* tetragonal (P42/nmc) Hf0.5Zr0.5O2 with S on 6.25% of the anion sites, no applied stress, one SQS realization with cell contents Hf16Zr16O60S4: r²SCAN+rVV10 (remark: the tetragonal cell is distorted, and is tetragonal only on average) effective coordination number of S 3.8, average bond distance of S to its bonded neighbors 2.564 Å